Simulation summary

| Formula | Functional | Remark | Thermochemical threshold energy at 0 K [eV] |
|---|---|---|---|
| gas-phase ion-pair formation e⁻ + Ge(vinyl)3 → Ge(vinyl)2⁺ + C2H3⁻ + e⁻ | B2GP-PLYP-D3(BJ)//ωB97X-D3(BJ) | not checked against measurements | 9.49 |
| OH⁻ + RhF fragmentation channel in DEA to gaseous RhF(OH) | r2SCAN-D4//ωB97X-D3(BJ) | not checked against measurements; an electronic state is unsure | 1.95 |